Substitutional silicon on the carbon site (site 1 of 2) in V3W4C2N5 in P3m1 (25% Si) was studied in rev-vdW-DF2, where its near-Fermi-level density of states (DOS, window half-width ≈ 0.4 eV) equals 0.376 states/eV per atom. Within r²SCAN, substitutional calcium on the gallium site in wolframite-type GaTaO4 in P2/c (1 in 4) is found to have a ΔE_sub of -0.04 eV.